Calculated properties

According to r²SCAN on HSE06 geometries, the H–Sn complex (H_i–Sn_Hf) in baddeleyite-type HfO2 (charge 0, spin 1/2, about C1 symmetry, nucleus: Hf with 7 O at 2.06 to 2.23 Å, 3.95 Å from the atom with the most spin) (remark: this charge is never the stable one; the isotropic part lacks core polarization) has an isotropic ¹⁷⁷Hf hyperfine coupling a of 6.67 MHz and an axial ¹⁷⁷Hf hyperfine coupling b (A∥ = a + 2b) of 0.74 MHz.